{"formula": "InGa2AlBi2Sb2", "sg": "R3m", "xc": "Meep, on r2SCAN", "remark": "a lower bound", "WGP ER (λ = 365 nm) [dB]": 67.6}
{"formula": "Rb2PbZnS4", "sg": "I-42m", "xc": "r²SCAN", "ΔH_f [eV/atom]": -0.9}